Simulation summary

diamond cubic Si, substitutional Al neighboring substitutional Al, charge -1, spin 1/2, about D3d symmetry, nucleus: Si with 4 Si at 2.35 to 2.36 Å, 5.86 Å from the atom with the most spin, mean of 6 alike; HSE (remark: the isotropic part lacks core polarization); isotropic ²⁹Si hyperfine coupling a: -7.23 MHz; axial ²⁹Si hyperfine coupling b (A∥ = a + 2b): -1.45 MHz